Crystal, Symmetry, Case, Method, Remark, Result
Al₃Nb, No. 139, "substitutional Nb on the Al sublattice paired with a single Al vacancy, Strukturbericht D0_22", r2SCAN, this method missed its lab check on diffusion in compounds; uses lower magnetic states in which it wasn't relaxed, effective defect formation energy in the stoichiometric compound at 300 °C 3.55 eV
amorphous In-Ga oxide (In:Ga = 1:2), -, "O atom (bonded to 2 In and 2 Ga; 3.08 Å from the defect) at an O vacancy (charge 0; the missing O was bonded to 2 In and 1 Ga; nearest metals Ga at 1.6 Å, In at 1.9 Å, In at 2.4 Å, Ga at 3.0 Å and Ga at 3.4 Å)", r2SCAN, such values missed their lab check; a learned potential made the glass, ¹⁷O quadrupole coupling C_Q (eQV_zz/h) -2.09 MHz; asymmetry parameter of the nuclear quadrupole interaction 0.33
the reaction Al(CH3CH(CH2)CH3)(CH3O)* → Al(CH3CH(CH2)CH3)* + CH3O* on Al-terminated Al3Ta(110), -, -, rev-vdW-DF2, this method missed its lab check, activation energy from the adsorbed reactant 0.80 eV
gaseous Y(nPr)Cl2, -, -, PBE0-D3(BJ), -, Y-C bond length (central atom to ligand) 2.287 angstrom; Y-Cl bond length (central atom to ligand) 2.465 angstrom; IAO partial charge of the central Y atom 1.25 e; QTAIM charge on the central Y 2.07 e
one Zn atom on free-standing pristine monolayer 1H-TaS2, -, where it lands, rev-vdW-DF2, the same calculation in r2SCAN+rVV10 missed its lab check, vertical distance from the sheet midplane 2.80 angstrom
CHNH₂* dissociation to CHNH* + H* on the NiSi(111) surface exposing both Ni and Si, -, -, rev-vdW-DF2, -, "length of the breaking N-H bond in the transition state 1.48 angstrom; absolute value of the transition-state imaginary frequency, frozen slab 1057 cm^-1; Q_ads^TS (Bader, net) -1.62 e; ΔZPE‡ (forward) -0.23 eV"
β-Si₃N₄, -, "point defect Nᵢ, charge 0, C1 but nearly Cs symmetry, local vibrational mode: the highest of 2, mainly a stretch of N-N", RPBE at r2SCAN's lattice, -, harmonic vibrational wavenumber 1493 cm^-1
interstitial oxygen near the interface between amorphous HfO₂ and the underlying amorphous InGaZnO₄, -, "0.5 Å into the amorphous HfO2 from interface 1, bonded to 1 O + 1 Zn at charge +2, bonded to 1 Hf + 1 In + 1 Zn at charge -2", HSE06, one site in one model; includes a wider rearrangement of the stack; the defect moves or rebonds away from this site; not converged with the cell's size; its depth differs with its charge; this method missed its lab check, U_eff (q = -1) -1.38 eV
alpha-quartz SiO2, P3221, "Ga on Si's site next to interstitial H, charge 0", r2SCAN, such values missed their lab check, initial-state O 1s core-level binding energy shift relative to the pristine crystal for an atom 1.0 Å from the defect center 1.72 eV; initial-state O 1s core-level binding energy shift relative to the pristine crystal for an atom 1.9 Å from the defect center -0.67 eV; initial-state O 1s core-level binding energy shift relative to the pristine crystal for an atom 2.5 Å from the defect center -0.70 eV; initial-state Si 2p core-level binding energy shift relative to the pristine crystal for an atom 2.6 Å from the defect center 0.55 eV; initial-state O 1s core-level binding energy shift relative to the pristine crystal for an atom 2.6 Å from the defect center -0.65 eV; initial-state O 1s core-level binding energy shift relative to the pristine crystal for an atom 3.1 Å from the defect center 0.46 eV
OH-terminated amorphous Al₂O₃ (7.2 OH nm⁻²), -, "reaction [C6H5N]H* + Mo(NMe2)4 → [C6H5N]Mo(NMe2)3* + HNMe2 (Mo(NMe2)4 = tetrakis(dimethylamido)molybdenum) at a full inhibitor layer of aniline (bound by aniline + OH* → C6H6N* + H2O; 4.5 per nm²), supercell area of 1.11 nm²", r2SCAN+rVV10, "not checked against measurements; from a constrained structure, not a true saddle; one patch of a glass that a learned potential made; the slab has a lower form", transition-state energy relative to the separated reactants 5.35 eV; activation barrier relative to the adsorbed state 6.01 eV
"beryllium- and hafnium-codoped wurtzite AlN, with 12.5% and 12.5% of cation sites occupied, respectively", -, "zero stress, one Al₃₆Be₆Hf₆N₄₈ special quasirandom structure (SQS)", r2SCAN+rVV10, -, c-axis longitudinal acoustic velocity with piezoelectric stiffening 8.45 km s⁻¹
Si at the Σ9 (221)[1-10] symmetric tilt grain boundary in fcc Rh, -, "substituting for Rh, 4.62 solute atoms per nm²", PBEsol + Landauer transport, the same calculation in r2SCAN missed its lab check on pure metals' clean boundaries; may not be converged, excess specific resistance relative to the clean boundary 0.158 fΩ m²; AR 0.565 fΩ m²; mean electron reflectivity 55.9 %; Landauer conductance divided by cross-sectional area 0.9892 ×10¹⁵ S/m²
wurtzite GaN, P63mc, "Os on Ga's site, net spin 0 μB at charge +1 and 1 μB at charge 0", DD-r2SCAN, -, configuration coordinate displacement ΔQ for the +1/0 transition 2.28 amu^½ Å; maximum ionic displacement between the +1 and 0 charge states 0.18 angstrom
formation of PtCl(CO)₂ and SiCl₄ from PtCl₂(CO)₂ and SiCl₃ via gas-phase abstraction, -, -, ωB97X-D3(BJ), -, "Pt–Cl bond distance (reacting bond, first reactant) 2.28 angstrom; Mayer's bond order for the reacting platinum-chlorine bond in the first-listed reactant 0.81; Hirshfeld charge of Pt in the first reactant 0.33 e"
amorphous InGaZnO₄, -, "O atom (of a hydroxyl; neighbours In at 2.09 Å (which has 5 O), Zn at 2.09 Å (4 O), In at 2.27 Å (6 O); H at 1.001 Å; 1.0 Å from the defect) at interstitial H (charge +1; as a hydroxyl; nearest metals In at 2.4 Å, In at 2.7 Å, Zn at 2.8 Å, Ga at 2.8 Å and In at 2.9 Å), 1 eV broadening, energies calibrated against the measured ZnO peak", r2SCAN with half a core hole, such values missed their lab check; a learned potential made the glass, O K-edge absorption onset at a cross section of 0.25 Mb 533.48 eV; normalized first moment of the O K-edge XAS spectrum over 528–548 eV 540.17 eV; location of the 1st of 3 maxima in the O K-edge absorption cross-section 536.8 eV; energy of the 2nd of 3 peaks in the O K-edge XANES 540.4 eV; position of the 3rd of 3 oxygen K-edge X-ray absorption peaks 546.2 eV
gaseous InEt2(hmds), -, hmds: bis(trimethylsilyl)amido, PBE0-D3(BJ), -, "μ 1.67 D; orbital energy of the HOMO -6.20 eV; theoretical H-L gap 5.56 eV; E_ZPE 936.5 kJ mol⁻¹; standard absolute molar entropy, 298 K 705 J/(mol K); harmonic wavenumber of the strongest infrared band 1048 cm^-1"
gaseous RuH2(CO), -, name: carbonyldihydridoruthenium, ωB97X-D3(BJ), -, Ru partial atomic charge (Hirshfeld) 0.32 e; Hirshfeld (stockholder) charge of each H atom -0.09 e; carbonyl ligand Hirshfeld charge q(CO) -0.14 e
OH-terminated a-WO₃ (4.1 OH/nm²) as a model for tungsten native oxide, -, "reaction pyridine → C5H4N* + H* (by C-H scission), supercell area of 1.46 nm²", ωB97M-V//r2SCAN+rVV10, r2SCAN+rVV10 missed its lab check on barriers; a lower path may exist; one patch of a glass that a learned potential made, activation barrier relative to the adsorbed state 2.94 eV; transition-state energy relative to the separated reactants 1.77 eV
Mo single atom on a free-standing 1H-WSe₂ monolayer with a single O-for-Se substitution in the top Se layer, -, "adsorption from the upper side, relaxed", r2SCAN+rVV10, this method missed its lab check, out-of-plane position relative to the sheet centre plane 3.34 angstrom
ligand redistribution SiHCl₃(g) + AlH₃(g) → SiH₂Cl₂(g) + AlH₂Cl(g), -, -, ωB97X-D3(BJ), -, entropy of the singlet transition state relative to the separated reactants at 298 K and 1 bar -146.5 J/(mol K); ΔZPVE from the separated reactants to the singlet TS 9.5 kJ mol⁻¹
single Cu atom on suspended h-BN monolayer containing one Stone-Wales (5-7-7-5) defect, -, at the global energy minimum, r2SCAN+rVV10, the atom heals the defect, "out-of-plane position relative to the sheet centre plane 2.12 angstrom; Q_B(Cu) 0.01 e; Hirshfeld atomic spin moment, Cu 0.82 μB; total spin moment M_tot 1 μB; shortest Cu-N distance 2.09 angstrom"
gas-phase dissociative ionization e⁻ + SiMe2(OiPr) → SiMe2 + OiPr⁺ (rearranged) + 2 e⁻, -, -, CCSD(T)//ωB97X-D3(BJ), not checked against measurements, "E_th (thermochemical, 0 K) 9.53 eV"
reaction Ru(CH3NC(CH3)NCH2)(Me-amd)(CO)2* → Ru(Me-amd)(CO)2* + CH3NC(CH3)NCH2* on Ru/Si-terminated CsCl-type RuSi(110), -, "Me-amd: N,N'-dimethylacetamidinate", harmonic transition-state theory on optB88-vdW//rev-vdW-DF2, the same calculation in rev-vdW-DF2 missed its lab check on barriers, "200 °C forward rate constant, log10(k/s⁻¹) 3.7; 300 °C forward rate constant, log10(k/s⁻¹) 5.5; 400 °C forward rate constant, log10(k/s⁻¹) 6.8; log10 of the reverse rate constant in s⁻¹ at 300 °C, per site at unit coverages -2.2"
S substituting for Si at the metastable form of the coincidence interface of tetragonal MoSi2(110) with O-terminated α-quartz SiO2(0001), -, "area per solute 1.59 nm², supercell with 9:7 surface cells, rotation angle 19°, in-plane strains in SiO₂ of 4.4% and 4%", r2SCAN, "this method missed its lab check; an idealized interface, with no sites tried inside the SiO2; the partner has distorted; the clean interface may be only metastable; the host has moments that may be an artifact; the conductor would break within itself first; the fracture surfaces are metastable; the bare oxygen-rich face may have a lower form", "change in ideal work of separation per segregant atom, Rice-Wang thermodynamic model, segregant on the MoSi₂ fracture surface (negative if embrittling) -1.31 eV; ΔW_sep (solute on the MoSi₂ fracture surface) -0.13 J/m^2"
the first intermediate in the aqueous cleavage of the Ge-O bond of Ge(OH)3-OSiH3 (a cluster model of SiGe's oxide) by HF with H3O⁺, -, "3 further explicit waters, etchant at 1 mol/L, its parts already together, associative path; at this point: adduct", ωB97M-V/SMD//B3LYP-D4, -, bond order (Wiberg) of the Ge–O linkage to the departing fragment 0.57; intrinsic atomic orbital (IAO) charge on the Ge center 1.77 e; IAO partial charge of the leaving oxygen atom -0.98 e; Wiberg bond index of the newly formed Ge–F bond 0.48
WC, No. 187, "substrate-free layer, 1.17 nm thick, parallel to the (112̄0) plane, 8 ML thick", PBEsol on rescaled r2SCAN geometries, this method missed its lab check on elements' work functions, work function Φ 4.74 eV
H-terminated Si(110), -, "reaction SnCl2(g) + H* → SnHCl2* (insertion in a surface bond) at a surface Si atom, simulation cell of area 1.25 nm²", HSE06-D3(BJ)//r2SCAN+rVV10 with a CCSD(T) cluster correction, not checked against measurements, energy change on reactant adsorption (adsorbed minus separated) -0.63 eV; reaction energy relative to the separated reactants -0.49 eV
gas-phase reaction TeClBr → TeCl + Br, -, -, a collision-limit estimate on ωB97M(2)//PBE0-D3(BJ), not checked against measurements; spin-orbit coupling is treated only roughly, upper bound on log10(k∞/s⁻¹) at 200 °C -7.0; upper bound on log10(k∞/s⁻¹) at 300 °C -3.1; upper bound on log10(k∞/s⁻¹) at 400 °C -0.4
the gas-phase ion-pair formation e⁻ + MnS2 → MnS⁺ + S⁻ + e⁻, -, -, PBE0-D3(BJ)//ωB97X-D3(BJ), not checked against measurements, "E_th (thermochemical, 0 K) 8.92 eV"
4-layer stack of GaSe in AbbA BccB CaaC AbbA stacking, -, "stacking listed bottom to top, anions in uppercase", r2SCAN+rVV10, not checked against measurements, average electrostatic potential at the atoms of layer 2 relative to those of layer 1 (layers numbered from the bottom) -10.7 mV; Δn_e transferred upwards from layer 1 to layer 2 0.59 ×10¹² cm⁻²; average electrostatic potential at the atoms of layer 3 relative to those of layer 2 (layers numbered from the bottom) -17.7 mV; Δn_e transferred upwards from layer 2 to layer 3 0.66 ×10¹² cm⁻²; average electrostatic potential at the atoms of layer 4 relative to those of layer 3 (layers numbered from the bottom) -25.1 mV; Δn_e transferred upwards from layer 3 to layer 4 0.72 ×10¹² cm⁻²
the gas-phase dissociation W(CO)(NO) → W(NO) + CO, -, -, r2SCAN-D4//ωB97X-D3(BJ), not checked against measurements; a ground state's spin is unsure, D_0 1.95 eV
amorphous In-Ga-Zn oxide (In:Ga:Zn = 10:1:1), -, "O atom (bonded to 2 In and 1 Ga; 2.73 Å from the defect) at interstitial H (charge -1; as H on metal; nearest metals In at 2.0 Å, In at 2.0 Å, In at 2.5 Å, In at 3.0 Å and Zn at 3.1 Å)", r2SCAN, such values missed their lab check; a learned potential made the glass; usually not the lowest form at this charge, ¹⁷O quadrupole coupling C_Q (eQV_zz/h) 4.75 MHz; asymmetry parameter of the nuclear quadrupole interaction 0.55